We ran DFT-PBEsol on neutral V_Ba in ordered Ba₀.₅Sr₀.₅Te (P4/mmm) (calculated in a cell of 32 atoms) (remark: doubtful: the moment doesn't fit the electron count, so bands are partly filled on this k-mesh) and found that its net μ_spin per cell is 1.701 μ_B and its largest on-site spin moment is 0.111 μ_B. We ran optB88-vdW on Re_Mn in Mn₃Pt (Pm3̄m) (1-in-24 replacement) (remark: doubtful: the cells may be in different spin or electronic states, so their differences needn't come from the stated change) and found that its net μ_spin per cell is 15.95 μ_B. When N substituting for S (site 1 of 2) in Zn3S2Se (P3m1) (25% N) is calculated with DFT (LDA) (remark: doubtful: the moment doesn't fit the electron count, so bands are partly filled on this k-mesh), the net μ_spin per cell is 0.641 μ_B and the largest on-site spin moment is 0.618 μ_B. We ran DFT-PBEsol on neutral Oᵢ in lead zirconium oxide (Imma) (calculated in a cell of 30 atoms) and found that its net μ_spin per cell is 2 μ_B and its largest on-site spin moment is 0.930 μ_B. We ran DFT-PBEsol on In_Zn (site 4 of 4) in Cd₄Zn₄Se₇Te (Pm) (1-in-8 replacement) (remark: doubtful) and found that its net μ_spin per cell is 0.428 μ_B and its largest on-site spin moment is 0.074 μ_B. When Ga_Cd in CdCr₂SnO₆ (R3) (1-in-4 replacement) is calculated with DFT-PBEsol (remark: doubtful: the moment doesn't fit the electron count, so bands are partly filled on this k-mesh), the net μ_spin per cell is 24.48 μ_B and the largest on-site spin moment is 2.872 μ_B. We ran AM05+SOC on neutral V_Mg (site 1 of 3) in Mg₃Zn₄S₇ (Cm) (calculated in a cell of 42 atoms) (remark: doubtful: the moment doesn't fit the electron count, so bands are partly filled on this k-mesh) and found that its net μ_spin per cell is 1.629 μ_B, its largest on-site spin moment is 0.210 μ_B and its largest orbital moment magnitude on any atom is 0.005 μ_B. We ran PBEsol+SOC on Ni_Al (6-fold site) in andalusite (Al₂SiO₅) (1-in-8 replacement) and found that its net μ_spin per cell is 0.999 μ_B, its largest on-site spin moment is 0.767 μ_B and its largest orbital moment magnitude on any atom is 0.107 μ_B. When As_Si in magnesium orthosilicate (Cmc2₁) (1-in-6 replacement) is calculated with r²SCAN+rVV10, the net μ_spin per cell is 1 μ_B and the largest on-site spin moment is 0.211 μ_B. We ran TASK on Pb_In (site 3 of 3) in ordered In₀.₅Al₀.₅P (Pm) (1-in-6 replacement) (remark: doubtful) and found that its net μ_spin per cell is 0.111 μ_B and its largest on-site spin moment is 0.014 μ_B. When Al_Pb in pyrite-type lead(IV) oxide (1-in-16 replacement) is calculated with vdW-DF-cx, the net μ_spin per cell is 1.065 μ_B and the largest on-site spin moment is 0.447 μ_B. We ran DFT-PBEsol on substitutional vanadium on the Si site in hexagonal chromium disilicide (1-in-18 replacement) (remark: doubtful) and found that its net μ_spin per cell is 0.437 μ_B and its largest on-site spin moment is 0.234 μ_B. When neutral V_O in CaRuO₄ (I4₁) (calculated in a cell of 24 atoms) is calculated with DFT-r2SCAN, the net μ_spin per cell is 0.000 μ_B and the largest on-site spin moment is 1.021 μ_B. We ran DFT-r2SCAN on a neutral Ru-on-Ca antisite in Ca6RuO8 (I4/mmm) (30-atom cell) and found that its net μ_spin per cell is 4 μ_B and its largest on-site spin moment is 1.279 μ_B. We ran vdW-DF-cx on H₂MnPO₅ (P1̄) and found that its net μ_spin per cell is 16 μ_B and its largest on-site spin moment is 3.569 μ_B. When a neutral Br interstitial in CsBi2Br7 (P-1) (40-atom cell) is calculated with r²SCAN+rVV10, the net μ_spin per cell is 1 μ_B and the largest on-site spin moment is 0.476 μ_B. We ran r²SCAN+D4 on Ba_Cs in CsCl₂ (I4/mmm) (1-in-10 replacement) and found that its net μ_spin per cell is 1 μ_B and its largest on-site spin moment is 0.445 μ_B. We ran DFT-PBEsol on neutral Cuᵢ in Cs₂NaVO₄ (P2₁/m) (calculated in a cell of 32 atoms) and found that its net μ_spin per cell is 1 μ_B and its largest on-site spin moment is 0.300 μ_B. We ran DFT-r2SCAN on Al substituting for Te in TeO3 (R-3c) (1 in 8) and found that its net μ_spin per cell is 3 μ_B and its largest on-site spin moment is 0.418 μ_B. We ran r²SCAN+SOC on Mn_Re in KReBr₆ (R3̄) (1-in-4 replacement) (remark: doubtful) and found that its net μ_spin per cell is 7.818 μ_B and its largest on-site spin moment is 3.283 μ_B. We ran N12-SX on Br_S (2-fold site) in RbFeS₂ (C2/m) (1-in-20 replacement) and found that its net μ_spin per cell is 1 μ_B and its largest on-site spin moment is 3.172 μ_B. When As_O in 2H-YCuO₂ (1-in-16 replacement) is calculated with r²SCAN+rVV10, the net μ_spin per cell is 1 μ_B and the largest on-site spin moment is 0.220 μ_B. When neutral V_S (6-fold site) in Mn₂Ga₂S₅ (P3̄m1) (calculated in a cell of 36 atoms) is calculated with r²SCAN+rVV10 (remark: not the ground state; doubtful: the moment doesn't fit the electron count, so bands are partly filled on this k-mesh), the net μ_spin per cell is 38.58 μ_B and the largest on-site spin moment is 4.436 μ_B. We ran DFT-r2SCAN on B substituting for C in RbCrC2O6 (R-3) (1 in 8) and found that its net μ_spin per cell is 11 μ_B and its largest on-site spin moment is 2.593 μ_B.